Simulation summary

I41/amd TiO2 (anatase) as a freestanding (112) slab 6 cation layers thick, in-plane lattice relaxed, with areas as cut, bare; r2SCAN+rVV10 (remark: not checked against measurements); ECoN in cation layer 1 from the surface (mean of both sides): 4.2; ECoN in cation layer 2 from the surface (mean of both sides): 5.9; ECoN in cation layer 3 from the surface (mean of both sides): 5.9
a free-standing (10-10) film of 5 cation layers cut from wurtzite (P63mc) AlN, bare; r2SCAN+rVV10 (remark: not checked against measurements); ECoN in cation layer 1 from the surface (mean of both sides): 3.4; ECoN in cation layer 2 from the surface (mean of both sides): 4.0; ECoN in cation layer 3 from the surface (mean of both sides): 4.0